Crystal, Space group, System, Functional, Remark, Result, experimental value
Sc4In3N7, "R3m, #160", -, DFT-PBEsol, -, directionally averaged hole effective mass (harmonic mean) 0.409 mₑ, -
silicon monotelluride, "Cmc21, #36", -, r2SCAN+D3(BJ), -, computed band-gap energy 0.66 eV, "SiTe (amorphous): optical gap = 1.24 eV (mobility edge to mobility edge transition, pump-probe reflectivity)"
BaTlS6I, "P-6m2, #187", -, DFT-PBEsol, -, volume 29.8 Å3/atom, -
Fe2Co, "I4/mmm, #139", pressurized to 8 GPa, PBEsol+DMFT, -, largest lasting magnetic moment of any d shell in the paramagnetic regime 1.999 Bohr magnetons; largest instantaneous d-shell magnetic moment 2.455 Bohr magnetons, -
CaCd2ZnSe4, R3m, -, DFT-r2SCAN, -, lowest zone-center optical phonon frequency (negative if imaginary) 18.22 cm-1; ⟨ε∞⟩ 5.722; directionally averaged long-wavelength refractive index 2.392, -
TiTaAgC, "R3m, #160", -, DFT-r2SCAN, -, ρλ figure of merit for basal-plane transport 37.47 10⁻¹⁶ Ω m²; ρλ along the c-axis 52.97 10⁻¹⁶ Ω m², -
ordered CuLuS0.5Te1.5, "C2, #5", cell parameters taken from Cu2In2STe3, MACE-MPA-0 (machine-learned potential), without LO-TO splitting, highest Γ-point phonon frequency 317 cm-1, -
NaLiZnSiSe4, "Pc, #7", -, DFT-HSE06, -, computed band-gap energy 3.37 eV, -
Mg2Ir3Zn3, Amm2, -, r2SCAN+SOC, doubtful: it includes the strain energy of another functional's geometry, ΔEf -0.29 eV/atom, -
Au2AgZn, "Fm-3m, #225", pressurized to 16 GPa, DFT (LDA), -, DOS near EF (about ±0.2 eV) 0.257 states/eV per atom; mean magnitude of the group velocity on the Fermi surface 14.05 10⁵ m/s, -
Ba2SrY, Cmmm, -, OFR2, -, DOS near EF (about ±0.2 eV) 1.383 states/eV per atom; mean magnitude of the group velocity on the Fermi surface 2.127 10⁵ m/s, -
BaAuAgGe2, "I-4m2, #119", -, DFT-r2SCAN, -, ρλ along the c-axis 11.69 10⁻¹⁶ Ω m², -
NaLi2InP2, "P-3m1, #164", -, PET-OMat-S+D3(BJ) (machine-learned potential), without LO-TO splitting, highest Γ-point phonon frequency 467 cm-1, -
TiWVC3, "P3m1, #156", -, RPA@r2SCAN, -, ΔEf -0.46 eV/atom, -
aluminum vanadate, "F-43m, #216", pressurized to 1.5 GPa, LDA+U, -, computed minimum direct band gap 3.751 eV, -
BaCaLa2Cu, P4/mmm, -, DFT-PBEsol, -, volume 37.2 Å3/atom, -